Q: What does r2SCAN+D3(BJ) give for black P (uniaxial strain ε = -2.25% along [100])?
A: The lowest optical phonon frequency at Γ (imaginary shown as negative) is 135.9 cm^-1.

Task: estimate the DFT-HSE06 result for Ti2CS (R3m) (remark: doubtful: the average over energy may be far from the value at the Fermi level itself, and can even change the other way).
Answer: electronic density of states near the Fermi level (within about 0.2 eV) 0.115 states/eV per atom

Task: estimate the optB88-vdW result for TiSiC2 (Pmn21).
Answer: CBM effective mass 0.55 m_0

Q: What does DFT-r2SCAN give for YTi2N3 (I4/mmm) (at 4.5 GPa)?
A: The electronic density of states near the Fermi level (within about 0.2 eV) is 0.393 states/eV per atom.

Task: estimate the HSE03 result for SrSn2Se3 (P-3m1) (in the CaSn2Se3 lattice).
Answer: calculated E_g (direct) 0.487 eV

Task: estimate the r2SCAN+D3(BJ)-ATM result for Cs2WO2F4 (C2/m).
Answer: mean high-frequency relative permittivity 2.628 and direction-averaged n(0) 1.621

Q: What does DFT-PBEsol give for V2Pt (Fmmm) (remark: without LO-TO splitting)?
A: The highest-frequency Γ mode without LO–TO splitting is 299 cm^-1.

Task: estimate the r2SCAN+D3(BJ) result for Cd2N2Se3S3 (P1).
Answer: electronic density of states near the Fermi level (within about 0.4 eV) 0.179 states/eV per atom, maximum zone-centre phonon frequency ω_max of the modelled cell 793.8 cm^-1 and energy of mixing ΔE_mix (reference states: CdNSe3 and CdNS3, both in space group R-3) -3.177 meV atom⁻¹

Q: What does DFT-PBEsol give for RuAl (P4/mmm)?
A: The optical reflectivity at a wavelength of 589 nm is 28.73 %, the imaginary part of the refractive index at 589 nm is 1.483 and the imaginary part of the refractive index at 193 nm is 1.054.

Q: What does HSE06+D3 give for AuC2N3 (Cmcm) (remark: without LO-TO splitting)?
A: The highest-frequency Γ mode without LO–TO splitting is 2523 cm^-1.

Task: estimate the rVV10 result for Li2TeBr6 (P-31m).
Answer: average volume per atom 27.6 Å3/atom

Task: estimate the DFT-PBEsol result for Ti2HfSn (Cmcm) (in the Ti2TaSn lattice).
Answer: electronic density of states near the Fermi level (within about 0.2 eV) 0.735 states/eV per atom

Q: What does DFT-HSE06 give for InGa4Sb5 (R3m)?
A: The calculated bandgap energy is 0.40 eV.

Task: estimate the EAM (force field) result for Mo4W3Al (Pmmm).
Answer: lowest optical phonon frequency at Γ (imaginary shown as negative) 91.08 cm^-1

Task: estimate the PET-MAD-S 1.6 (machine-learned potential) result for LaCuN (P4/nmm).
Answer: formation enthalpy -0.84 eV atom⁻¹

Task: estimate the DFT-r2SCAN result for InAl3N4 (Pmm2).
Answer: lowest optical phonon frequency at Γ (imaginary shown as negative) 144.2 cm^-1, mean high-frequency relative permittivity 4.897 and direction-averaged n(0) 2.213

Q: What does SOGGA give for Si2Al (P4/mmm)?
A: The electronic density of states near the Fermi level (within about 0.2 eV) is 0.388 states/eV per atom, the ⟨v_F⟩ is 10.22 10⁵ m/s, the free-carrier plasma energy averaged over all directions is 11.05 eV, the basal-plane Drude plasma energy ħω_p is 11.07 eV, the intraband plasma energy for polarisation parallel to the c axis is 11.02 eV and the bulk resistivity × MFP, directional mean is 5.503 10⁻¹⁶ Ω m².

Q: What does PET-MAD-S 1.6 (machine-learned potential) give for Rb2PtF4Cl2 (I4/mmm)?
A: The elastic tensor component C44 is 9.08 GPa, the Poisson's ratio (Hill) is 0.272, the longitudinal wave velocity of the polycrystalline aggregate is 2.670 km s⁻¹, the shear sound speed (polycrystalline) is 1.494 km s⁻¹ and the Debye temperature from elastic constants is 181.2 K.

Q: What does DFT-PBEsol give for SrZnO2 (R-3m) (+2% biaxial strain in the (10-10) plane)?
A: The static dielectric constant ε_0 is 7.4.

Q: What does DFT-PBEsol give for RbScZnBr6 (P312)?
A: The G_Hill is 6.07 GPa, the VRH Young's modulus is 16.09 GPa, the elastic tensor component C11 is 32.24 GPa, the elastic tensor component C12 is 14.62 GPa and the elastic tensor component C13 is 10.64 GPa.

Task: estimate the r2SCAN+D3(BJ)-ATM result for CsIrSe2 (P-3m1).
Answer: static dielectric constant ε_0 11.4

Q: What does r2SCAN+rVV10 give for SrClI (P3m1) (remark: without LO-TO splitting)?
A: The highest-frequency Γ mode without LO–TO splitting is 176 cm^-1.

Q: What does DFT-HSE06 give for Ir4SbAs3Te4 (Cm)?
A: The average volume per atom is 21.0 Å3/atom.

Q: What does DFT-HSE06 give for BaAl2Te4 (Cccm)?
A: The calculated bandgap energy is 2.38 eV.